Computed values

crystal & space group & theory & remark & formation energy from the elements [eV per atom] \\
\hline
TiNbSi & Fmmm & DFT (PBEsol) & - & -0.7 \\
SnOsZr & P$\bar{6}$2m & BEEF-vdW & - & -0.2 \\
MgRbSbBr$_{6}$ & P312 & DFT (r2SCAN) & - & -1.4 \\
FeMn$_{2}$Ge & F$\bar{4}$3m & DFT (r2SCAN) & - & 0.0 \\
BiZnCa & I4/mmm & DFT (PBEsol) & - & -0.4 \\
C$_{2}$GeSi$_{2}$ & R$\bar{3}$m & PET-OMAD-S (machine-learned potential) & - & 0.8 \\
SrTe$_{3}$ & P4/mbm & DFT (PBEsol) & - & -0.8 \\
Al$_{6}$Zn$_{2}$Ni & P$\bar{6}$2m & hybrid DFT (HSE06) & - & -0.1 \\
Ba2SrSb2 & P-3m1 & vdW-DF-cx & - & -1.1 \\
Ga$_{7}$Cu & Fm$\bar{3}$m & PET-OMat-S (machine-learned potential) & - & 0.1 \\
AlRh$_{5}$ & P4/mmm & DFT-LDA & - & -0.3 \\
AlNiRuNb & P4mm & DFT-LDA & doubtful: it includes the strain energy of another functional's geometry & -0.4 \\
CaCuGa2Si & Imm2 & hybrid DFT (HSE06) & doubtful: it includes the strain energy of another functional's geometry & -0.4 \\
Cu$_{2}$Te$_{2}$S & C2/m & optB86b-vdW & doubtful: it includes the strain energy of another functional's geometry & -0.1 \\
BiLa$_{6}$PSe$_{4}$ & C2/m & hybrid DFT (HSE06) & - & -2.0 \\
Hf3NbSn2 & Amm2 & DFT (r2SCAN) & - & -0.3 \\